Computed values

Crystal & Symmetry & System & Theory & Remark & Substitution energy E$_{sub}$ [eV] \\
\hline
thortveitite (Sc2Si2O7) & C2/m & Sr substituting for Sc, 1 in 6 & DFT-PBEsol & - & 3.76 \\
monoclinic HfZr$_{5}$P$_{6}$ & C2/m, No. 12 & W-for-Zr substitution (site 3 of 3), substitution level 1/15 & PET-OMat-S (machine-learned potential) & - & 3.47 \\
tetragonal NbRu$_{3}$Si$_{2}$ & P4/mmm, No. 123 & W-for-Nb substitution, substitution level 1/4 & PET-OMAD-S (machine-learned potential) & - & 0.48 \\
trigonal CaMn$_{2}$I$_{6}$ & P$\bar{3}$1m, No. 162 & Te-for-I substitution, substitution level 1/18 & rVV10 & - & 1.70 \\
triclinic Pb$_{4}$Sn$_{3}$S$_{2}$Te$_{5}$ & P1, No. 1 & Li-for-Sn substitution (next to 3 S and 3 Te), substitution level 1/6 & mBEEF & doubtful: it includes the strain energy of another functional's geometry & -1.27 \\
zincblende BeSe & F$\bar{4}$3m, No. 216 & Bi-for-Se substitution, substitution level 1/27 & DFT-PBEsol & doubtful & 4.05 \\
L12 VRh$_{3}$ & - & In-for-vanadium substitution, substitution level 1/8 & PET-OMat-S (machine-learned potential) & - & 0.80 \\
A15 Mo$_{3}$Ir & - & Fe-for-Ir substitution, substitution level 1/8 & SevenNet-0 (machine-learned potential) & - & 1.18 \\
trigonal Ti$_{10}$Ga$_{6}$N & P$\bar{3}$1m, No. 162 & W-for-Ti substitution (site 2 of 3), substitution level 1/20 & hybrid DFT (HSE06) & doubtful: it includes the strain energy of another functional's geometry & 0.70 \\
CrAl5 & C2/c & Mo substituting for Cr, 1 in 6 & MS-B86bl & doubtful: it includes the strain energy of another functional's geometry & -1.08 \\
orthorhombic Hf$_{3}$Se & Cmcm, No. 63 & Sn-for-Hf substitution (15-fold site), substitution level 1/18 & MACE-MPA-0 (machine-learned potential) & - & 0.33 \\
tetragonal NbNi$_{9}$Si$_{2}$ & P4/mmm, No. 123 & Sb-for-Si substitution, substitution level 1/8 & DFT-PBEsol & - & 1.68 \\